baddeleyite-type HfO2, Hf-site Si complexed with Hf-site Mg (Si(Hf)–Mg(Hf)), charge -1, spin 1/2, about C1 symmetry, nucleus: O with 1 Si at 1.83 Å and 2 Hf at 2.10 to 2.11 Å, 2.47 Å from the atom with the most spin by HSE (remark: this charge is never the stable one) -> smallest-magnitude principal value of the ¹⁷O hyperfine tensor 0.01 MHz, principal component of A(¹⁷O) with the second-largest magnitude 0.07 MHz, ¹⁷O HFC principal value A_ii (greatest in magnitude) -9.78 MHz, core-polarisation term of the isotropic ¹⁷O HFCC 2.45 MHz